{"compound": "AgTe3I", "space_group": "Pmna", "method": "self-consistent phonons (a learned potential corrected by r²SCAN+rVV10, on DFT's structure as the potential relaxed it when warm)", "anharmonicity σ at 300 K by SCPH in a potential corrected to r2SCAN+rVV10": 0.31}